First-principles data

TiRu7O16 (Immm) by r2SCAN (remark: 58% if the elements aren't told apart) -> percentage area of the main crystallographic form in the equilibrium habit 41 %
MnSc2Hf2N5 (C2/m), neutral N vacancy by r2SCAN -> vacancy-induced Δμ_tot 1.55 μ_B
InSe2 (C2/m) by r2SCAN+rVV10 -> ρ 5.78 g/cc, decomposition energy (negative if stable) 49 meV/atom, atomization energy per atom 3.20 eV/atom
orthorhombic Zr4Si3As4Te (Pmm2, #25) by r2SCAN -> modulus of rigidity (G) 69 GPa, Young's modulus (Y) 171 GPa
triclinic U2B2O8(SeO3) (P-1, #2), (1 0 0) surface by r2SCAN+D4 -> surface energy per unit area 0.14 J/m2
orthorhombic YIn2SbO7 (Cmcm, #63) by r2SCAN -> bulk modulus 181 GPa
monoclinic NaLiNd7Al3O16 (Cm, #8) by GW (G0W0@r2SCAN) (remark: 4f levels left out) -> computed electronic band gap 4.60 eV
tetragonal ZrVBi (I4/mmm, #139), spin-paired calculation by r2SCAN+rVV10 -> formation energy per atom -0.19 eV/atom